amorphous Ga-Zn oxide (Ga:Zn = 1:5), Zn atom (neighbours O at 1.94, 1.95 and 2.02 Å; nearest metal Zn at 2.76 Å; 1.75 Å from the defect) at an O vacancy (charge +1; the missing O was bonded to 4 Zn; nearest metals Zn at 1.8 Å, Zn at 1.9 Å, Zn at 2.4 Å, Zn at 3.0 Å and Zn at 3.1 Å) by LAK on r2SCAN geometries (remark: not checked against measurements; a learned potential made the glass; the isotropic part lacks core polarization; this form is never the stable one in HSE06) => isotropic ⁶⁷Zn hyperfine coupling constant 213 MHz, ⁶⁷Zn hyperfine principal value (smallest in magnitude) 202 MHz, principal value of A(⁶⁷Zn) with the second-largest magnitude 203 MHz, principal value of A(⁶⁷Zn) with the largest magnitude 235 MHz
a-InGaZnO (In:Ga:Zn = 4:1:1), Zn atom (neighbours O at 1.94, 1.94, 2.02 and 2.13 Å; H at 1.73 Å; nearest metal Zn at 2.66 Å; 1.73 Å from the defect) at interstitial H (charge 0; as H on metal; nearest metals Zn at 1.7 Å, In at 2.7 Å, In at 2.7 Å, In at 2.8 Å and In at 3.0 Å) by HSE06 on r2SCAN geometries (remark: a learned potential made the glass; the isotropic part lacks core polarization; this form is never the stable one in HSE06) => isotropic ⁶⁷Zn hyperfine coupling constant -79.8 MHz, ⁶⁷Zn hyperfine principal value (smallest in magnitude) -65.4 MHz, principal value of A(⁶⁷Zn) with the second-largest magnitude -78.2 MHz, principal value of A(⁶⁷Zn) with the largest magnitude -95.6 MHz
a-InGaZnO (In:Ga:Zn = 2:1:3), Zn atom (neighbours O at 1.93, 1.95, 1.98 and 2.36 Å; H at 1.78 Å; nearest metal Zn at 2.69 Å; 1.78 Å from the defect) at interstitial H (charge 0; as H on metal; nearest metals Zn at 1.7 Å, Zn at 1.8 Å, Zn at 2.1 Å, Zn at 3.5 Å and Ga at 3.5 Å) by HSE06 on r2SCAN geometries (remark: a learned potential made the glass; the structure isn't a minimum in HSE06; the isotropic part lacks core polarization; this form is never the stable one in HSE06) => isotropic ⁶⁷Zn hyperfine coupling constant -51.3 MHz, ⁶⁷Zn hyperfine principal value (smallest in magnitude) -40.6 MHz, principal value of A(⁶⁷Zn) with the second-largest magnitude -51.8 MHz, principal value of A(⁶⁷Zn) with the largest magnitude -61.5 MHz
a-InGaZnO (In:Ga:Zn = 1:1:4), Zn atom (neighbours O at 1.98, 2.08, 2.09 and 2.16 Å; nearest metal Zn at 2.75 Å; 1.79 Å from the defect) at an O vacancy (charge +1; the missing O was bonded to 2 Ga and 1 Zn; nearest metals Ga at 1.6 Å, Zn at 1.8 Å, Ga at 2.0 Å, Ga at 3.3 Å and Ga at 3.4 Å) by HSE06 on r2SCAN geometries (remark: not checked against measurements; a learned potential made the glass; it may ionize in a larger cell; the isotropic part lacks core polarization; this form is never the stable one in HSE06) => isotropic ⁶⁷Zn hyperfine coupling constant 99.0 MHz, ⁶⁷Zn hyperfine principal value (smallest in magnitude) 92.0 MHz, principal value of A(⁶⁷Zn) with the second-largest magnitude 96.0 MHz, principal value of A(⁶⁷Zn) with the largest magnitude 108 MHz
amorphous In-Zn oxide (In:Zn = 1:2), Zn atom (neighbours O at 1.92, 1.96, 1.96 and 2.07 Å; H at 1.79 Å; nearest metal Zn at 2.93 Å; 1.79 Å from the defect) at interstitial H (charge 0; as H on metal; nearest metals Zn at 1.7 Å, Zn at 1.8 Å, In at 2.3 Å, In at 2.7 Å and Zn at 3.5 Å) by r²SCAN (remark: a learned potential made the glass; the isotropic part lacks core polarization; this form is never the stable one in HSE06) => isotropic ⁶⁷Zn hyperfine coupling constant -42.1 MHz, ⁶⁷Zn hyperfine principal value (smallest in magnitude) -30.2 MHz, principal value of A(⁶⁷Zn) with the second-largest magnitude -41.3 MHz, principal value of A(⁶⁷Zn) with the largest magnitude -54.7 MHz
a-InGaZnO4 model prepared by cooling at 3 K/ps, metal with the most spin at interstitial H (charge 0; with a neutral H atom or a hole on O) by r²SCAN (remark: a learned potential made the glass; the isotropic part lacks core polarization; such forms are almost never the stable ones; some sites ionize in HSE06) => isotropic ⁶⁷Zn hyperfine coupling (mean over 12 sites where that is Zn) -48.0 MHz, isotropic ⁶⁷Zn hyperfine coupling (lowest of 12 sites where that is Zn) -66.0 MHz, isotropic ⁶⁷Zn hyperfine coupling (highest of 12 sites where that is Zn) -13.0 MHz, scatter (1σ) of the isotropic ⁶⁷Zn hyperfine coupling (over 12 sites where that is Zn) 16 MHz
a-InGaZnO (In:Ga:Zn = 1:3:6), Zn atom (neighbours O at 1.97, 2.00, 2.05, 2.08 and 2.15 Å; nearest metal Zn at 2.78 Å; 4.03 Å from the defect) at interstitial H (charge 0; as H on metal; nearest metals Zn at 1.7 Å, Zn at 1.7 Å, Zn at 2.6 Å, Zn at 3.3 Å and Ga at 3.4 Å) by r²SCAN (remark: a learned potential made the glass; the structure isn't a minimum in HSE06; the isotropic part lacks core polarization; this form is never the stable one in HSE06) => isotropic ⁶⁷Zn hyperfine coupling constant -17.5 MHz, ⁶⁷Zn hyperfine principal value (smallest in magnitude) -15.7 MHz, principal value of A(⁶⁷Zn) with the second-largest magnitude -16.1 MHz, principal value of A(⁶⁷Zn) with the largest magnitude -20.6 MHz
amorphous In-Zn oxide (In:Zn = 1:5), Zn atom (neighbours O at 1.91, 1.94, 1.99 and 2.00 Å; nearest metal Zn at 2.88 Å; 5.05 Å from the defect) at an O vacancy (charge +1; the missing O was bonded to 4 Zn; nearest metals Zn at 1.9 Å, Zn at 1.9 Å, Zn at 2.0 Å, Zn at 2.1 Å and Zn at 3.5 Å) by HSE06 on r2SCAN geometries (remark: not checked against measurements; a learned potential made the glass; it may ionize in a larger cell; the isotropic part lacks core polarization; this form is never the stable one in HSE06) => isotropic ⁶⁷Zn hyperfine coupling constant 15.4 MHz, ⁶⁷Zn hyperfine principal value (smallest in magnitude) 14.2 MHz, principal value of A(⁶⁷Zn) with the second-largest magnitude 14.6 MHz, principal value of A(⁶⁷Zn) with the largest magnitude 17.4 MHz
amorphous In-Zn-O with In:Zn = 1:3, Zn atom (neighbours O at 1.94, 1.98 and 2.04 Å; nearest metal Zn at 2.82 Å; 1.9 Å from the defect) with the most spin in its sphere at an O vacancy (charge +1; the missing O was bonded to 1 In and 3 Zn; nearest metals Zn at 1.9 Å, Zn at 1.9 Å, Zn at 2.5 Å, In at 2.6 Å and In at 3.3 Å) by LAK on r2SCAN geometries (remark: not checked against measurements; a learned potential made the glass; it may ionize in a larger cell; the isotropic part lacks core polarization; this form is never the stable one in HSE06) => isotropic ⁶⁷Zn hyperfine coupling constant 238 MHz, ⁶⁷Zn hyperfine principal value (smallest in magnitude) 228 MHz, principal value of A(⁶⁷Zn) with the second-largest magnitude 231 MHz, principal value of A(⁶⁷Zn) with the largest magnitude 255 MHz
a-InGaZnO (In:Ga:Zn = 2:1:2), Zn atom (neighbours O at 1.85, 1.91 and 2.10 Å; nearest metal Zn at 2.73 Å; 1.89 Å from the defect) at an O vacancy (charge +1; the missing O was bonded to 1 In and 3 Zn; nearest metals Zn at 1.6 Å, Zn at 1.9 Å, In at 2.5 Å, Zn at 3.2 Å and Zn at 3.5 Å) by HSE06 on r2SCAN geometries (remark: not checked against measurements; a learned potential made the glass; the isotropic part lacks core polarization; this form is never the stable one in HSE06) => isotropic ⁶⁷Zn hyperfine coupling constant 159 MHz, ⁶⁷Zn hyperfine principal value (smallest in magnitude) 149 MHz, principal value of A(⁶⁷Zn) with the second-largest magnitude 153 MHz, principal value of A(⁶⁷Zn) with the largest magnitude 176 MHz
amorphous In-Zn-O with In:Zn = 1:1, Zn atom (neighbours O at 1.94, 1.95, 1.97 and 2.03 Å; nearest metal Zn at 2.82 Å; 4.09 Å from the defect) at interstitial H (charge 0; as H on metal; nearest metals Zn at 1.7 Å, In at 2.1 Å, Zn at 2.4 Å, Zn at 2.9 Å and In at 3.0 Å) by LAK on r2SCAN geometries (remark: a learned potential made the glass; the structure isn't a minimum in HSE06; the isotropic part lacks core polarization; this form is never the stable one in HSE06) => isotropic ⁶⁷Zn hyperfine coupling constant 1.6 MHz, ⁶⁷Zn hyperfine principal value (smallest in magnitude) 0.9 MHz, principal value of A(⁶⁷Zn) with the second-largest magnitude -1.0 MHz, principal value of A(⁶⁷Zn) with the largest magnitude 4.7 MHz
a-InGaZnO (In:Ga:Zn = 5:1:6), Zn atom (neighbours O at 1.86, 1.95 and 1.98 Å; H at 1.75 Å; nearest metal Zn at 2.60 Å; 1.75 Å from the defect) at an O vacancy holding one H (charge 0; as H on metal; the missing O was bonded to 2 In and 2 Zn; nearest metals Zn at 1.9 Å, Zn at 2.1 Å, In at 2.1 Å, In at 2.3 Å and In at 3.7 Å) by LAK on r2SCAN geometries (remark: not checked against measurements; a learned potential made the glass; the isotropic part lacks core polarization; this form is never the stable one in HSE06) => isotropic ⁶⁷Zn hyperfine coupling constant 4.6 MHz, ⁶⁷Zn hyperfine principal value (smallest in magnitude) 0.6 MHz, principal value of A(⁶⁷Zn) with the second-largest magnitude -3.3 MHz, principal value of A(⁶⁷Zn) with the largest magnitude 16.3 MHz
a-InGaZnO (In:Ga:Zn = 1:1:2), Zn atom (neighbours O at 1.87, 1.91 and 1.96 Å; nearest metal Ga at 3.02 Å; 2.51 Å from the defect) at an O vacancy holding one H (charge 0; as H on metal; the missing O was bonded to 2 Ga and 1 Zn; nearest metals Ga at 1.9 Å, Zn at 2.5 Å, Ga at 2.7 Å, Zn at 3.1 Å and Zn at 3.2 Å) by LAK on r2SCAN geometries (remark: not checked against measurements; a learned potential made the glass; the isotropic part lacks core polarization; this form is never the stable one in HSE06) => isotropic ⁶⁷Zn hyperfine coupling constant 13.9 MHz, ⁶⁷Zn hyperfine principal value (smallest in magnitude) 10.0 MHz, principal value of A(⁶⁷Zn) with the second-largest magnitude 11.9 MHz, principal value of A(⁶⁷Zn) with the largest magnitude 19.7 MHz
amorphous Ga-Zn-O with Ga:Zn = 1:1, Zn atom (neighbours O at 1.92, 1.94 and 2.04 Å; H at 1.84 Å; nearest metal Ga at 2.89 Å; 1.84 Å from the defect) at an O vacancy holding one H (charge 0; as H on metal; the missing O was bonded to 2 Ga and 2 Zn; nearest metals Ga at 1.6 Å, Ga at 1.7 Å, Zn at 2.1 Å, Zn at 2.4 Å and Zn at 2.9 Å) by r²SCAN (remark: not checked against measurements; a learned potential made the glass; the isotropic part lacks core polarization; this form is never the stable one in HSE06) => isotropic ⁶⁷Zn hyperfine coupling constant 37.2 MHz, ⁶⁷Zn hyperfine principal value (smallest in magnitude) 33.5 MHz, principal value of A(⁶⁷Zn) with the second-largest magnitude 34.5 MHz, principal value of A(⁶⁷Zn) with the largest magnitude 43.7 MHz
a-InGaZnO (In:Ga:Zn = 2:3:1), Zn atom (neighbours O at 1.94, 1.97, 1.97 and 2.03 Å; nearest metal Zn at 2.74 Å; 4.12 Å from the defect) at an O vacancy (charge +1; the missing O was bonded to 1 In and 2 Ga; nearest metals Ga at 1.8 Å, In at 2.3 Å, Ga at 2.6 Å, Ga at 3.4 Å and Ga at 3.8 Å) by LAK on r2SCAN geometries (remark: not checked against measurements; a learned potential made the glass; the isotropic part lacks core polarization; this form is never the stable one in HSE06) => isotropic ⁶⁷Zn hyperfine coupling constant 27.0 MHz, ⁶⁷Zn hyperfine principal value (smallest in magnitude) 26.0 MHz, principal value of A(⁶⁷Zn) with the second-largest magnitude 26.1 MHz, principal value of A(⁶⁷Zn) with the largest magnitude 28.8 MHz
amorphous In-Ga-Zn oxide (In:Ga:Zn = 1:2:1), Zn atom (neighbours O at 1.92, 1.93, 1.94 and 1.99 Å; nearest metal Ga at 3.01 Å; 4.82 Å from the defect) at an O vacancy (charge +1; the missing O was bonded to 2 Ga and 1 Zn; nearest metals Zn at 1.8 Å, Ga at 1.9 Å, Ga at 2.3 Å, Ga at 2.9 Å and Ga at 3.6 Å) by r²SCAN (remark: not checked against measurements; a learned potential made the glass; the isotropic part lacks core polarization; this form is never the stable one in HSE06) => isotropic ⁶⁷Zn hyperfine coupling constant 12.0 MHz, ⁶⁷Zn hyperfine principal value (smallest in magnitude) 10.7 MHz, principal value of A(⁶⁷Zn) with the second-largest magnitude 11.3 MHz, principal value of A(⁶⁷Zn) with the largest magnitude 13.8 MHz
amorphous Ga-Zn oxide (Ga:Zn = 1:2), Zn atom (neighbours O at 1.92, 2.01 and 2.03 Å; H at 1.61 Å; nearest metal Zn at 2.78 Å; 1.61 Å from the defect) at an O vacancy holding one H (charge 0; as H on metal; the missing O was bonded to 1 Ga and 3 Zn; nearest metals Ga at 2.0 Å, Zn at 2.0 Å, Zn at 2.3 Å, Zn at 2.6 Å and Ga at 3.5 Å) by HSE06 on r2SCAN geometries (remark: not checked against measurements; a learned potential made the glass; the isotropic part lacks core polarization; this form is never the stable one in HSE06) => isotropic ⁶⁷Zn hyperfine coupling constant 26.3 MHz, ⁶⁷Zn hyperfine principal value (smallest in magnitude) 24.6 MHz, principal value of A(⁶⁷Zn) with the second-largest magnitude 25.1 MHz, principal value of A(⁶⁷Zn) with the largest magnitude 29.1 MHz
a-InGaZnO (In:Ga:Zn = 1:3:2), metal with the most spin at interstitial H (charge 0; with a neutral H atom or a hole on O) by r²SCAN (remark: a learned potential made the glass; the isotropic part lacks core polarization; such forms are almost never the stable ones; most sites ionize in HSE06) => isotropic ⁶⁷Zn hyperfine coupling (mean over 8 sites where that is Zn) -26.0 MHz, isotropic ⁶⁷Zn hyperfine coupling (lowest of 8 sites where that is Zn) -54.0 MHz, isotropic ⁶⁷Zn hyperfine coupling (highest of 8 sites where that is Zn) 21.0 MHz, scatter (1σ) of the isotropic ⁶⁷Zn hyperfine coupling (over 8 sites where that is Zn) 26 MHz
a-InGaZnO (In:Ga:Zn = 2:1:1), Zn atom (neighbours O at 1.92, 1.94, 1.96 and 2.12 Å; H at 1.73 Å; nearest metal In at 2.93 Å; 1.73 Å from the defect) at interstitial H (charge 0; as H on metal; nearest metals Zn at 1.7 Å, In at 2.5 Å, Ga at 2.6 Å, In at 2.7 Å and In at 2.7 Å) by HSE06 on r2SCAN geometries (remark: a learned potential made the glass; the isotropic part lacks core polarization; this form is never the stable one in HSE06) => isotropic ⁶⁷Zn hyperfine coupling constant -70.7 MHz, ⁶⁷Zn hyperfine principal value (smallest in magnitude) -56.5 MHz, principal value of A(⁶⁷Zn) with the second-largest magnitude -64.7 MHz, principal value of A(⁶⁷Zn) with the largest magnitude -90.8 MHz
amorphous In-Zn-O with In:Zn = 2:1, Zn atom (neighbours O at 1.97, 1.97, 1.98, 2.17 and 2.27 Å; nearest metal Zn at 2.99 Å; 2.39 Å from the defect) at interstitial H (charge 0; as H on metal; nearest metals Zn at 1.7 Å, Zn at 2.4 Å, In at 2.8 Å, In at 3.1 Å and Zn at 3.2 Å) by HSE06 on r2SCAN geometries (remark: a learned potential made the glass; the structure isn't a minimum in HSE06; the isotropic part lacks core polarization; this form is never the stable one in HSE06) => isotropic ⁶⁷Zn hyperfine coupling constant -13.0 MHz, ⁶⁷Zn hyperfine principal value (smallest in magnitude) -12.2 MHz, principal value of A(⁶⁷Zn) with the second-largest magnitude -13.2 MHz, principal value of A(⁶⁷Zn) with the largest magnitude -13.6 MHz